We ran DFT (r2SCAN) on Cu2HgSiS2Se2 (#42) and found that its calculated min. direct gap is 0.536 eV.